- amorphous-phase InGaZnO4, H atom (neighbours In at 1.78 Å (which has 3 O), In at 2.14 Å (5 O); nearest O at 2.66 and 2.81 Å) at an O vacancy holding two H (charge 0; as two H on metals; the missing O was bonded to 3 In and 1 Zn; nearest metals In at 2.1 Å, In at 2.3 Å, Zn at 2.3 Å, In at 2.4 Å and Zn at 2.9 Å): r²SCAN (remark: such values missed their lab check, which had only other elements; a learned potential made the glass; includes a lasting rearrangement of the glass) quadrupolar coupling C_Q(²H) 0.058 MHz, EFG asymmetry parameter η 0.15